Simulation summary

compound & system & theory & remark & energy to split into adsorbed clusters of 3 and 2 atoms [eV] \\
\hline
5-atom tin cluster supported on β-Si$_{3}$N$_{4}$(10$\bar{1}$0) bearing 4.5 NH$_{2}$ and 4.5 NH per square nanometre & most stable configuration found, no reaction with the surface & rev-vdW-DF2 & the same calculation in r2SCAN+rVV10 missed its lab check & 2.73 \\